## Ca2MgPt2, (100) film, about 9 Å thick
PBEsol results
lattice parameter a: 5.771 Å
lattice parameter b: 8.675 Å
mean NN distance: 2.700 Å
vertical distance between the top and bottom atoms: 6.630 Å

## Al2CdTe4 (P-42m), neutral Al-on-Cd antisite defect (AlCd), pure-element reservoirs, 28-atom supercell
PET-OMat-S (machine-learned potential) results
defect formation enthalpy ΔH_f: 0.4 eV

## YHBrI (P63mc), two-dimensional structure, number of layers: 3
HISS results
theoretical lowest direct bandgap: 4.516 eV

## Cu2Ni3Co, thin film exposing the (0001) face, t ≈ 12 Å, outermost Ni atoms replaced with Pd
r2SCAN results
E_vac − E_F: 5.1 eV

## Ga2Cu4AuAgTe8 (Imm2)
HSE06 results
formation energy per atom: -0.2 eV per atom

## LaIr3Pt2 (P6/mmm), Ba substituting for La, 1 in 6
vdW-DF-C09 results
remark: doubtful: it includes the strain energy of another functional's geometry
substitution energy E_sub: 2.1 eV

## (11-20) Zn2Cd3S2Te3 surface (R3m), 4.3 Å thick
GAM results
E_vac − E_VBM: 5.6 eV

## diindium pentatelluride(II)
rVV10 results
formation energy per atom: -0.2 eV per atom
measured: In2Te5 (phase not stated): formation enthalpy = -175.3 kJ/mol (298.15 K)

## IrGe4 (P3121), Zn substituting for Ir, 1 in 6
HSE06 results
density of states within about 0.4 eV of the Fermi energy: 0.226 states/eV per atom

## Ba2Sr6Ca (C2/m), (100) surface, 12.5 Å film
LDA results
remark: doubtful
density of states within about 0.2 eV of the Fermi energy: 1.263 states/eV per atom

## Mo2SSeTe2, sheet
LDA results
remark: doubtful
E_vac − E_VBM: 5.3 eV

## (100) AlLa2Si surface (P21/m), 5.8 Å thick
OFR2 results
theoretical electronic band gap: 0.0 eV